DFT results

Crystal, Space group, Case, Functional, Remark, Formation energy [eV]
InGaN2, Pmc21, "neutral Ga vacancy, 32-atom cell, from the pure elements", SevenNet-0+D3(BJ) (machine-learned potential), -, 7.5
Zr2S3Te, P3m1, "neutral Te vacancy, 24-atom cell, from the pure elements", r²SCAN, doubtful: it includes the strain energy of another functional's geometry, 2.5
Ga2AlP2Sb, Imm2, "neutral Ga vacancy defect (next to 4 P), -2.25% equibiaxial strain parallel to (001) ({001} of the underlying tetragonal lattice), 30-atom simulation cell, pure elements as reservoirs", PW91, doubtful: it includes the strain energy of another functional's geometry, 2.7
rock-salt TiC, Fm-3m, "neutral Ti vacancy, 32-atom cell, Ti-rich", PET-MAD-S 1.6 (machine-learned potential), -, 8.9
TiTaNbC3, I4mm, "neutral C vacancy (next to 1 Nb, 4 Ta and 1 Ti), 30-atom cell, from the pure elements", GGA-PBE, -, 0.4
geversite (PtSb2), -, "neutral Pt vacancy defect, 24-atom simulation cell, Pt-rich chemical potentials", MACE-MPA-0 (machine-learned potential), -, 2.7
Ba2TaZrO6, P4/mmm, "neutral Ba vacancy, 30-atom cell, from the pure elements", SCAN, doubtful: it includes the strain energy of another functional's geometry, 2.0
InCu7O4 (indium copper oxide), C2/m, "neutral Cu vacancy defect (site 4 of 4), pure-element reservoirs, 24-atom supercell", PET-MAD-S 1.6+D3(BJ) (machine-learned potential), -, 0.3
CuInSSe, R3m, "neutral Cu interstitial, 28-atom cell, from the pure elements", SevenNet-0 (machine-learned potential), -, 0.5
ordered Mg0.5Hg0.5S, P-4m2, "neutral Mg self-interstitial, pure-element reservoirs, 32-atom supercell", PET-MAD-S 1.6 (machine-learned potential), -, 0.4
Hf5C2N3, C2/m, "neutral Hf vacancy defect (next to 6 C), pure-element reservoirs, 30-atom supercell", GGA-PBEsol, -, 8.1
B20 CoSi, P213, "neutral Si-on-Co antisite, 32-atom cell, Si-rich", GGA-PBEsol, -, 2.2
Hg2Zn2S3Se, P3m1, "neutral Hg vacancy (next to 1 S and 3 Se), 32-atom cell, from the pure elements", SevenNet-0 (machine-learned potential), -, 0.6
Ge, P-3m1, "neutral Ge self-interstitial, pure-element reservoirs, 36-atom supercell", WC, doubtful: it includes the strain energy of another functional's geometry, 2.7
ordered Si0.5Ge0.5, Cm, "neutral Si vacancy defect (next to 2 Ge and 2 Si), 36-atom simulation cell, Si-rich chemical potentials", PET-OMat-S (machine-learned potential), -, 3.0
ordered SnSe0.5Te0.5, R-3m, "neutral Sn vacancy defect, pure-element reservoirs, 28-atom supercell", MACE-MPA-0 (machine-learned potential), -, 0.4
ordered Ge0.375Si0.625, R3m, "neutral Ge self-interstitial, 32-atom simulation cell, Si-rich chemical potentials", PET-OMat-S (machine-learned potential), -, 3.4
ordered Ge0.4Si0.6, R3m, "neutral Si antisite on the Ge site (site 1 of 4), 40-atom simulation cell, Ge-rich chemical potentials", GGA-PBE, -, -0.1
Li5TaO5 (lithium tantalum oxide), C2/m, "neutral Ta antisite on the Li site (site 2 of 3), pure-element reservoirs, 33-atom supercell", r²SCAN, doubtful: it includes the strain energy of another functional's geometry, 4.5
KMgScN2 (potassium magnesium scandium nitride), P-4m2, "neutral Mg vacancy defect, pure-element reservoirs, 40-atom supercell", r2SCAN+D3(BJ), -, 4.8
NbWS4 (niobium tungsten sulfide), P-6m2, "neutral W self-interstitial, pure-element reservoirs, 24-atom supercell", GGA-PBE, doubtful: it includes the strain energy of another functional's geometry, 0.5
rock-salt HfN, Fm-3m, "neutral N vacancy, 32-atom cell, Hf-rich", MACE-MPA-0 (machine-learned potential), -, -0.5
Zr3Se4Te2, P3m1, "neutral F interstitial, 36-atom cell, from the pure elements", DFT-LDA, doubtful: it includes the strain energy of another functional's geometry, -2.8
LiTi3S6 (lithium titanium sulfide), P-3m1, "neutral S vacancy defect (site 3 of 3), pure-element reservoirs, 40-atom supercell", DFT-LDA, doubtful: it includes the strain energy of another functional's geometry, 3.7
In2GaAlO6, R3, "neutral Li interstitial, 40-atom cell, from the pure elements", SCAN, doubtful: it includes the strain energy of another functional's geometry, 0.4
ordered ZnS0.5Se0.5, P3m1, "neutral Zn self-interstitial, pure-element reservoirs, 36-atom supercell", GGA-PBE, doubtful: it includes the strain energy of another functional's geometry, 3.0
ordered ScGa0.5Al0.5O3, Cm, "neutral H interstitial, pure-element reservoirs, 30-atom supercell", GGA-PBE, doubtful: it includes the strain energy of another functional's geometry, 1.7
GeBiSbSe4, R3m, "neutral Se vacancy defect (next to 3 Ge and 3 Sb), pure-element reservoirs, 28-atom supercell", DFT-LDA, -, 1.9
InAlPAs, Pm, "neutral P vacancy (site 1 of 3), 24-atom cell, from the pure elements", DFT-LDA, doubtful: it includes the strain energy of another functional's geometry, 3.4
intermetallic In7Bi, P-6m2, "neutral In vacancy defect (site 1 of 3), 24-atom simulation cell, In-rich chemical potentials", PET-OMAD-S (machine-learned potential), -, 0.3
HfVN2 (hafnium vanadium nitride), P3m1, "neutral vanadium vacancy defect, in-plane strain: +2.4% biaxial, plane: (0001), cell size: 36 atoms, μi = μi(pure element)", WC, doubtful: it includes the strain energy of another functional's geometry, 2.6
HfNb3N4 (hafnium niobium nitride), P-6m2, "neutral O interstitial, pure-element reservoirs, 32-atom supercell", GGA-PBEsol, -, 1.3